NbPd4Au3 in I4/mmm was studied in DFT (r2SCAN), where its nearest neighbours (Nb–Pd) equals 2.76 Å and its nearest neighbours (Pd–Au) equals 2.76 Å.

Within r2SCAN+rVV10, C10H19NO6 in P1 is found to have a nearest neighbours (H–O) of 0.98 Å, a nearest neighbours (C–H) of 1.09 Å, a nearest neighbours (C–O) of 1.40 Å and a nearest neighbours (C–N) of 1.46 Å.